| Formula | Symmetry | experiment | Method | Result |
|---|---|---|---|---|
| intermetallic Gd2Ni7 | R-3m, #166 | Gd2Ni7 (phase not stated): saturation moment per atom 1.406 μB (probably not fully saturated) | r2SCAN | magnetisation μ0M 1.17 T; spin polarisation at the Fermi level 51 % |
| intermetallic La8CoRh2Cu | P2/m, #10 | - | r2SCAN | magnetisation μ0M 0.016 T; spin polarisation at the Fermi level 9 % |
| intermetallic PuAu2Zn3 | P6/mmm, #191 | - | r2SCAN | magnetisation μ0M 0.62 T; spin polarisation at the Fermi level 66 % |
| thallium lead neptunium oxide (Tl2PbNp3O12) | C2/m, #12 | - | r2SCAN+U | magnetisation μ0M 0.038 T |
| intermetallic CoNi2Ir | Cm, #8 | - | r2SCAN | magnetisation μ0M 0.98 T; spin polarisation at the Fermi level -55 % |
| Sc5Mg4Rh | P4/mmm | - | r2SCAN | magnetisation μ0M 0.023 T; spin polarisation at the Fermi level 6 % |
| strontium uranium sulfide (Sr2US4) | Pbam, #55 | - | r2SCAN+rVV10 | magnetisation μ0M 0.13 T |
| iron cobalt copper nitride (Fe2CoCuN) | P4/mmm, #123 | - | r2SCAN | magnetisation μ0M 1.52 T; spin polarisation at the Fermi level -79 % |